second intermediate in the aqueous cleavage of the Si-P bond of SiH2(OH)-PH2 (a cluster model of phosphorus-doped silicon) by water (helped by H3PO4), 3 further explicit waters, etchant at 1 mol/L, associative path; at this point: adduct by ωB97M-V/SMD//B3LYP-D4 → bond order (Wiberg) of the Si–P linkage to the departing fragment 0.49, net atomic charge of the silicon centre from intrinsic atomic orbitals 1.21 e, IAO atomic charge on the departing P atom 0.26 e